Computed values

According to HSE06 on r²SCAN geometries, an O atom (bonded to 3 Ga; 2.95 Å from the defect) at an O vacancy with one H 2.2 Å away (charge -1; as H on metal; the missing O was bonded to 2 Ga and 1 Zn; the metals nearest to the vacant site are Ga at 1.6 Å, Ga at 1.7 Å, Zn at 2.4 Å, Ga at 3.0 Å and Ga at 3.1 Å) in amorphous Ga-Zn oxide (Ga:Zn = 5:1) (remark: such values missed their lab check; a learned potential made the glass; metals trap two of the electrons) has a quadrupole coupling C_Q of ¹⁷O of 4.62 MHz.